First-principles data

We ran MACE-MPA-0 (machine-learned potential) on orthorhombic O₆Pb₂SnTi (Pmm2, no. 25) and found that its average volume per atom is 13.7 Å³/atom.
We ran DFT-PBEsol on monoclinic AlGa₃N₄ (Cm, no. 8) and found that its average volume per atom is 11.1 Å³/atom.
We ran DFT-PBE on orthorhombic CdSSeZn (Pmm2, no. 25) (-2% biaxial strain in the (001) plane) and found that its average volume per atom is 24.3 Å³/atom.
We ran Stillinger-Weber (force field) on orthorhombic HgSeTeZn (Pmm2, no. 25) (-1% biaxial strain in the (100) plane) and found that its average volume per atom is 27.8 Å³/atom.
When YTaBr2Cl6 (P1) (-0.5% uniaxial strain along [001]) is calculated with PET-MAD-S 1.6+D3(BJ) (machine-learned potential), the average volume per atom is 29.1 Å³/atom.
When hexagonal Ag₃Au₃Sb₂ (P6̄m2, no. 187) is calculated with PET-OMat-S (machine-learned potential), the average volume per atom is 19.9 Å³/atom.
When orthorhombic C₃Ge₄Si₇ (Imm2, no. 44) (at 2.5 GPa) is calculated with DFT-PBEsol, the average volume per atom is 15.5 Å³/atom.
When trigonal Cd₂SeTe (P3m1, no. 156) (-1.5% biaxial strain in the (11-20) plane) is calculated with DFT (LDA), the average volume per atom is 29.8 Å³/atom.